DFT results

HSEsol run on ZrHfCl₈ [P2] (remark: doubtful: it includes the strain energy of another functional's geometry) finished: mixing energy relative to HfCl₄ and ZrCl₄ in the P2/c structure = -0.147 meV per atom